Computed values

With r²SCAN, we obtain for the O 1s core level of rutile titanium dioxide (reference: IrO2, in space group 136) a binding energy from the valence band top of 528.03 eV, a binding energy shift of -1.97 eV, an initial state part of the shift of -2.94 eV and a screening part of the shift of 0.98 eV.